Computed values

Task: estimate the r2SCAN+rVV10 on rev-vdW-DF2 geometries result for an ordered monolayer of the alkyne C12H5F17 (R-C≡CH → RCC* + ½ H2, R = 1H,1H,2H,2H-perfluorodecyl) on (111) face of bare aluminum (2.9 × 10¹⁴ molecules/cm², 1 per cell) (remark: not checked against measurements; a thicker slab binds a little more weakly).
Answer: average reaction energy per adsorbate (uncoated surface and gas as reference, negative = favourable) -1.26 eV

Q: What does BEEF-vdW on rev-vdW-DF2 geometries give for an ordered monolayer of C6H6O (R-OH → RO* + ½ H2, R = phenyl) on (110) face of bare tungsten (4.04 × 10¹⁴ molecules/cm², 2 per cell) (remark: not checked against measurements; a ring has leant over, and binds through its carbons)?
A: The average reaction energy per adsorbate (uncoated surface and gas as reference, negative = favourable) is -1.58 eV.

Q: What does rev-vdW-DF2 give for an ordered monolayer of the thiol C6HF5S (R-SH → RS* + H*, R = pentafluorophenyl, H* on a surface anion) on unpassivated (110) face of rutile-structured SnO2 (3.11 × 10¹⁴ molecules/cm², 2 per cell) (remark: not checked against measurements; sensitive to the slab's thickness)?
A: The average reaction energy per adsorbate (uncoated surface and gas as reference, negative = favourable) is -1.98 eV and the area-normalised energy of reaction between the uncoated substrate and the vapour (negative when exothermic) is -6.2 eV/nm².

Task: estimate the rev-vdW-DF2 result for an ordered monolayer of the sulfonic acid C18H38O3S (R-SO3H → RSO3* + H*, R = octadecyl, H* on a surface anion) on bare wurtzite ZnO(10-10) (2.39 × 10¹⁴ molecules/cm², 2 per cell) (remark: not checked against measurements).
Answer: average reaction energy per adsorbate (uncoated surface and gas as reference, negative = favourable) -4.08 eV and area-normalised energy of reaction between the uncoated substrate and the vapour (negative when exothermic) -9.7 eV/nm²

Task: estimate the r2SCAN+rVV10 on rev-vdW-DF2 geometries result for an ordered monolayer of the amine C12H27N (R-NH2 → RNH2*, R = dodecyl) on (111) face of bare silver (5.56 × 10¹⁴ molecules/cm², 2 per cell) (remark: not checked against measurements; not every molecule is bonded to the surface).
Answer: average reaction energy per adsorbate (uncoated surface and gas as reference, negative = favourable) -1.58 eV

Task: estimate the rev-vdW-DF2 result for an ordered monolayer of the carboxylic acid C12H24O2 (R-COOH → RCOO* + H*, R = undecyl, H* on a surface anion) on clean (10-10) facet of GaN (4.06 × 10¹⁴ molecules/cm², 2 per cell) (remark: not checked against measurements).
Answer: average reaction energy per adsorbate (uncoated surface and gas as reference, negative = favourable) -3.88 eV and area-normalised energy of reaction between the uncoated substrate and the vapour (negative when exothermic) -15.8 eV/nm²

Task: estimate the BEEF-vdW on rev-vdW-DF2 geometries result for an ordered monolayer of the thiol C12H10S (R-SH → RS* + H*, R = biphenyl-4-yl, H* on a surface anion) on bare rutile TiO2(110) (5.23 molecules per nm², 2 per cell) (remark: not checked against measurements; sensitive to the slab's thickness; not every molecule is bonded to the surface; protons moved, so the layer isn't quite the equation's product).
Answer: average reaction energy per adsorbate (uncoated surface and gas as reference, negative = favourable) -0.41 eV

Task: estimate the rev-vdW-DF2 result for an ordered monolayer of the phosphonic acid C12H27O3P (R-PO(OH)2 → RPO3H* + ½ H2, R = dodecyl) on bare θ-TaN(0001), ending in Ta (3.36 molecules per nm², 1 per cell) (remark: not checked against measurements; the uncoated surface has a lower, rebuilt form; a packing that reacted further is lower, so the layer may not last).
Answer: average reaction energy per adsorbate (uncoated surface and gas as reference, negative = favourable) -3.83 eV and area-normalised energy of reaction between the uncoated substrate and the vapour (negative when exothermic) -12.9 eV/nm²